Crystal & Symmetry & Case & Method & Remark & Calculated E$_{g}$ (direct) [eV] \\
\hline
InAlSb$_{2}$ & R3m & - & HSE06@PBE & doubtful: differences from other cells or methods may come from unequal k-meshes, smearings or other settings & 1.086 \\
calcite-type MnCO3 & - & -1.5% biaxial strain in the (10-10) plane & r2SCAN & - & 3.298 \\
YScO$_{3}$ & R$\bar{3}$c & - & PBE0 & - & 6.154 \\
Ca$_{3}$CdF$_{8}$ & Cmmm & lattice fixed to that of Ca$_{3}$MgF$_{8}$ & AM05 & - & 5.544 \\